Calculated properties

crystal	space group	method	density ρ [g/cm^3]	decomposition energy (negative if stable) [meV per atom]	cohesive energy per atom [eV per atom]	Fermi-level density of states [per eV per atom]
MgTi2Ta2N5	R-3m	r2SCAN	9.16	41	6.67	0.48